DFT results

chlorinated monoclinic HfO₂(-111) surface at a Cl coverage of 9.2 nm⁻², reaction Hf* + Cl* + NH3(g) → Hf(NH2)* + HCl(g) at a top Hf atom (originally bonded to 4 O and 3 Cl), 1.31 nm² supercell by ωB97M-V//r²SCAN+rVV10 (remark: not checked against measurements; a state may be metastable; includes the strain of a crowded layer; may include a rearrangement of the surface) -> reaction energy ΔE for taking up the ligand 0.21 eV
fluorinated α-Al₂O₃(0001), θ(F) = 10.2 nm⁻², reaction Al(SCH3)* + F* + CH3SH(g) → Al(SCH3)2* + HF(g) at a top Al atom (originally bonded to 3 F and 3 O), rebuilt surface structure, A_cell = 1.37 nm² by rev-vdW-DF2//r²SCAN+rVV10 (remark: not checked against measurements; the surface has many rebuilt forms, and lower ones may exist) -> reaction energy ΔE for taking up the ligand 0.53 eV
F-terminated β-Ga₂O₃(010) (11.6 F/nm²), reaction Ga(dmae)2* + F* + Hdmae(g) → Ga(dmae)3* + HF(g) (dmae = 2-dimethylaminoethoxide) at a top Ga atom (originally bonded to 3 F and 2 O), 1.37 nm² supercell by rev-vdW-DF2//r²SCAN+rVV10 (remark: not checked against measurements; a state may be metastable; crowded by its periodic images; the surface is metastable, as it has a lower form) -> reaction energy ΔE for taking up the ligand -0.16 eV
CaF2(111), reaction CaH* + F* + SiH4(g) → CaH2* + SiH3F(g) at a top Ca atom (originally bonded to 7 F), 1.52 nm² cell by rev-vdW-DF2//r²SCAN+rVV10 (remark: not checked against measurements) -> reaction energy ΔE for taking up the ligand 1.36 eV
(111) facet of CdF₂, reaction Cd* + F* + HBr(g) → CdBr* + HF(g) at a top Cd atom (originally bonded to 7 F), 1.50 nm² supercell by ωB97M-V//r²SCAN+rVV10 (remark: not checked against measurements) -> reaction energy ΔE for taking up the ligand -1.01 eV
(111) facet of SrF₂, reaction Sr(C2H5)* + F* + Zn(C2H5)2(g) → Sr(C2H5)2* + ZnF(C2H5)(g) at a top Sr atom (originally bonded to 7 F), 1.29 nm² supercell by rev-vdW-DF2//r²SCAN+rVV10 (remark: not checked against measurements) -> reaction energy ΔE for taking up the ligand 2.00 eV
(-111) facet of HfF₄, reaction HfH3* + F* + SiH4(g) → HfH4* + SiH3F(g) at a top Hf atom (originally bonded to 6 F), 1.78 nm² supercell by ωB97M-V//r²SCAN+rVV10 (remark: not checked against measurements) -> reaction energy ΔE for taking up the ligand 1.07 eV
(001) facet of CuCl₂, reaction Cu* + dmpe(g) → Cu(dmpe)* (dmpe = 1,2-bis(dimethylphosphino)ethane) at a top Cu atom (originally bonded to 4 Cl), 1.67 nm² supercell by r²SCAN+rVV10 (remark: not checked against measurements; a lower magnetic state may exist; a state may be metastable) -> reaction energy ΔE for taking up the ligand -1.63 eV
(110) facet of CuCl, reaction Cu* + Cl* + H2O(g) → Cu(OH)* + HCl(g) at a top Cu atom (originally bonded to 3 Cl), 1.60 nm² supercell by RPBE//r²SCAN+rVV10 (remark: not checked against measurements; the whole slab distorted, so it may not be the real surface) -> reaction energy ΔE for taking up the ligand 0.80 eV
bare bixbyite In2O3(111), reaction In(Me2amd)* + H(Me2amd)(g) → In(Me2amd)2* + H* (on O) (Me2amd = N,N'-dimethylacetamidinate) at a top In atom (originally bonded to 5 O), 1.78 nm² cell by rev-vdW-DF2//r²SCAN+rVV10 (remark: not checked against measurements; a state may be metastable) -> reaction energy ΔE for taking up the ligand -0.08 eV
(010) facet of YF₃, reaction YI2* + F* + SiI4(g) → YI3* + SiFI3(g) at a top Y atom (originally bonded to 8 F), 1.66 nm² supercell by rev-vdW-DF2//r²SCAN+rVV10 (remark: not checked against measurements) -> reaction energy ΔE for taking up the ligand -0.17 eV
surface-fluorinated rutile-type SnO₂(110) with an areal F density of 9.3 nm⁻², reaction Sn(C2H5)2* + F* + Zn(C2H5)2(g) → Sn(C2H5)3* + ZnF(C2H5)(g) at a top Sn atom (originally bonded to 5 O and 1 F), 1.29 nm² supercell by r²SCAN+rVV10 (remark: not checked against measurements; a state may be metastable; sensitive to the slab's thickness) -> reaction energy ΔE for taking up the ligand 0.47 eV
GaN(0001) with Cl at three quarters of a monolayer relative to the top Ga layer, reaction Ga* + Cl* + Htfac(g) → Ga(tfac)* + HCl(g) (tfac = trifluoroacetylacetonate) at a top Ga atom (originally bonded to 3 N and 2 Cl), 1.05 nm² supercell by r²SCAN+rVV10 (remark: not checked against measurements; the polar slab has an unscreened field) -> reaction energy ΔE for taking up the ligand 0.01 eV
amorphous ZrF4, reaction Zr* + F* + Ga(NMe2)3(g) → Zr(NMe2)* + GaF(NMe2)2(g) at a top Zr atom (originally bonded to 6 F), 1.39 nm² cell by r²SCAN+rVV10 (remark: not checked against measurements; one site of one small amorphous model) -> reaction energy ΔE for taking up the ligand 0.01 eV
(001) facet of SnF₄, reaction Sn(OCH3)3* + F* + CH3OH(g) → Sn(OCH3)4* + HF(g) at a top Sn atom (originally bonded to 6 F), 1.65 nm² supercell by RPBE//r²SCAN+rVV10 (remark: not checked against measurements; a state may be metastable) -> reaction energy ΔE for taking up the ligand 0.89 eV
F/NH-terminated β-Si₃N₄(0001) (6.0 F/nm², 6.0 NH/nm²), reaction Si* + F* + Hacnac(g) → Si(acnac)* + HF(g) (acnac = 4-iminopent-2-en-2-olate) at a top Si atom (originally bonded to 3 N and 1 F), 1.50 nm² supercell by r²SCAN+rVV10 (remark: not checked against measurements) -> reaction energy ΔE for taking up the ligand 0.69 eV
fluorinated monoclinic ZrO₂(-111) surface at a F coverage of 18.0 nm⁻², reaction Zr(acac)* + F* + Hacac(g) → Zr(acac)2* + HF(g) at a top Zr atom (originally bonded to 6 F; already out on the surface, 6.4 Å from its lattice site), rebuilt surface structure, A_cell = 1.33 nm² by RPBE//r²SCAN+rVV10 (remark: not checked against measurements; includes a rearrangement of the surface; the last uptake includes an O atom's return to its site; the surface has many rebuilt forms, and lower ones may exist; the surface is metastable, as it has a lower form) -> reaction energy ΔE for taking up the ligand 0.20 eV
(100) facet of LiF, reaction Li* + F* + CH3SH(g) → Li(SCH3)* + HF(g) at a top Li atom (originally bonded to 5 F), 1.18 nm² supercell by ωB97M-V//r²SCAN+rVV10 (remark: not checked against measurements) -> reaction energy ΔE for taking up the ligand 1.51 eV
(10-14) facet of FeCl₂, reaction Fe* + Cl* + Hhfac(g) → Fe(hfac)* + HCl(g) at a top Fe atom (originally bonded to 5 Cl), 1.50 nm² supercell by HSE06-D3(BJ)//r²SCAN+rVV10 (remark: not checked against measurements) -> reaction energy ΔE for taking up the ligand 0.45 eV
α-AlF3(01-12) with one added AlF3 unit, reaction Al(OH)2* + F* + H2O(g) → Al(OH)3* + HF(g) at the added Al atom (originally bonded to 5 F), 1.92 nm² cell by r²SCAN+rVV10 (remark: not checked against measurements; a state is an ion pair, not a neutral adsorbed molecule) -> reaction energy ΔE for taking up the ligand 0.11 eV
F-terminated bixbyite Y₂O₃(111) (3.1 F nm⁻²), reaction YI2* + F* + HI(g) → YI3* + HF(g) at a top Y atom (originally bonded to 3 O and 3 F), 1.94 nm² supercell by HSE06-D3(BJ)//r²SCAN+rVV10 (remark: not checked against measurements; a state may be metastable) -> reaction energy ΔE for taking up the ligand 0.01 eV
(10-10) facet of LaCl₃, reaction La(SCH3)2* + Cl* + CH3SH(g) → La(SCH3)3* + HCl(g) at a top La atom (originally bonded to 8 Cl), 1.96 nm² supercell by HSE06-D3(BJ)//r²SCAN+rVV10 (remark: not checked against measurements) -> reaction energy ΔE for taking up the ligand 0.31 eV
(10-14) facet of MgCl₂, reaction Mg(tfac)* + Cl* + Htfac(g) → Mg(tfac)2* + HCl(g) (tfac = trifluoroacetylacetonate) at a top Mg atom (originally bonded to 5 Cl), 1.56 nm² supercell by rev-vdW-DF2//r²SCAN+rVV10 (remark: not checked against measurements) -> reaction energy ΔE for taking up the ligand -0.13 eV
five-coordinate site of CrF₃(01-12), reaction Cr* + F* + Hacac(g) → Cr(acac)* + HF(g) at a top Cr atom (originally bonded to 5 F), 1.27 nm² supercell by rev-vdW-DF2//r²SCAN+rVV10 (remark: not checked against measurements; its electronic state is in doubt) -> reaction energy ΔE for taking up the ligand -1.36 eV